Computed values

formula & space group & case & functional & surface energy [J/m2] \\
\hline
ReMnB$_{4}$ & Pmma, no. 51 & (102) slab & r²SCAN & 3.14 \\